Simulation summary

[r²SCAN] Nb2RuTe4 (C2/m, no. 12): average Bader volume of Ru = 17.5 Å3, average Bader volume of Nb = 16.0 Å3, average Bader volume of Te = 28.1 Å3
[r²SCAN] Ba2Pd4SnGe3 (P-4m2, no. 115): lightness (L*) = 84, colour parameter a* = -5, CIE b* = 25, colour coordinate C* (CIELAB) = 25
[r²SCAN] Y3Cu4Ga4 (Immm): average Bader volume of Y = 15.7 Å3, average Bader volume of Cu = 16.7 Å3, average Bader volume of Ga = 20.8 Å3
[r2SCAN shifted to the HSE06 gap] CsBiUO6 (Imma): theoretical optical absorption onset relative to Eg = 0.43 eV, direct optical absorption onset E_onset at 10 μm⁻¹ = 2.94 eV, absorption coefficient at 589 nm from direct transitions = 0.00 per μm, ideal solar conversion efficiency of a 0.5 micron thick PV cell without phonon-assisted absorption = 8.3 %
[r²SCAN] SrPtAl4 (Cmcm, no. 63): PDOS(EF) of strontium 4d orbitals per eV per atom of Sr = 0.32, PDOS(EF) of platinum 5d orbitals per eV per atom of Pt = 0.12, PDOS(EF) of aluminum 3p orbitals per eV per atom of Al = 0.24
[r²SCAN] AgCuIn2Sn2S8 (Imm2): energy above the hull (EAH) = 9 meV atom⁻¹, cohesive energy Ec = 3.55 eV atom⁻¹, density = 4.88 g cm⁻³, ΔEf with SOC = -0.566 eV atom⁻¹
[r2SCAN with spin–orbit coupling] KBa2ReN4 (P21): r2SCAN band gap with spin-orbit coupling = 2.98 eV
[r²SCAN] CoRhGaAl (F-43m): formation energy from the elements = -0.64 eV atom⁻¹